Q: What does r²SCAN+rVV10 give for ferroelectric t-KNbO$_{3}$(001) (P4mm) between (001)-oriented silver plates with no voltage across them (17 cation planes thick, ending in NbO2, fcc Ag strained to fit the film, started as one domain, polarity named as it started, at the interface that the polarization points toward) (remark: not checked against measurements; the film split into two opposed domains, so its polarization and field are only means)?
A: The N$_{contacts}$/A for O(film)–Ag(electrode) is 12.7 per nm², the closest O(film)···Ag(electrode) contact is 2.47 Å, the mean contact distance between the film's oxygen and the electrode's silver atoms is 2.47 Å, the N$_{contacts}$/A for Nb(film)–Ag(electrode) is 25.4 per nm², the closest Nb(film)···Ag(electrode) contact is 3.36 Å and the mean contact distance between the film's niobium and the electrode's silver atoms is 3.36 Å.